When Ta_{Hf} in m-hafnium(IV) oxide (charge -1, spin 1, about C1 symmetry, nucleus: Ta with 7 O at 2.10 to 2.26 Å, part of the defect and with the most spin) is calculated with PBEsol on HSE06 geometries (remark: transition-metal guests' couplings missed their lab check; the orbital term is left out, and may be large; the isotropic part lacks core polarization), the axial ¹⁸¹Ta hyperfine coupling b (A∥ = a + 2b) is 18.2 MHz. We ran DD-PBE0 on HSE06 geometries on Taᵢ in beta-trisilicon tetranitride (charge +2, spin 3/2, about S6 symmetry, nucleus: Ta with 6 N at 2.37 Å, part of the defect and with the most spin) (remark: transition-metal guests' couplings missed their lab check; the orbital term is left out, and may be large; the isotropic part lacks core polarization) and found that its axial ¹⁸¹Ta hyperfine coupling b (A∥ = a + 2b) is -0.16 MHz.